Calculated properties

Task: estimate the DFT-PBEsol result for orthorhombic ScHfZrN3 (#44).
Answer: electrical resistivity of a square nanowire 8 nm wide at room temperature 17.7 μΩ-cm

Task: estimate the DFT-r2SCAN result for triclinic KNa3Ta4Si8O28 (#1).
Answer: mass density 3.93 g cm⁻³, energy above the convex hull of competing phases 37 meV atom⁻¹ and atomization energy per atom 6.42 eV atom⁻¹

Task: estimate the DFT-r2SCAN result for rhombohedral Sr11O8 (#166) (spin-orbit: if heavy).
Answer: 300 K resistivity of 8-nm-wide square nanowires from r2SCAN, corrected for spin-orbit interaction where applicable 81.1 μΩ-cm

Task: estimate the DFT-r2SCAN result for the (110) face of cubic ScIr2In (#225).
Answer: surface formation energy 1.77 J m⁻²

Q: What does DFT-r2SCAN give for tetragonal LaCu9Zn4 (#140)?
A: The atomic volume is 14.1 Å^3/atom.

Q: What does G0W0@r2SCAN give for trigonal PdTe2 (#164)?
A: The excited-electron lifetime at 2 eV from one-shot GW is 4.0 fs, the electron inelastic mean free path λ at 2 eV in the G0W0 approximation is 2.4 nm, the electron inelastic mean free path λ at 5 eV in the G0W0 approximation is 2.4 nm, the hot-hole lifetime at 2 eV (G0W0) is 8.6 fs and the hole IMFP at 2 eV (G0W0) is 6.1 nm.

Task: estimate the DFT-r2SCAN result for the (201) face of tetragonal WRu (#123).
Answer: E_vac − EF 4.51 eV

Q: What does a learned potential give for rhombohedral Ca5In6Al9 (#166) (pair: Al In)?
A: The energy cost of the most favorable two-atom site exchange from a machine learning interatomic potential, in cells relaxed by that potential and not by DFT is -0.11 eV and the energy above the parent crystal of the most favorable other chemical ordering, from a machine-learning interatomic potential in cells optimized by it and not by DFT (smallest cells, or any if clearly below the parent) is -7 meV atom⁻¹.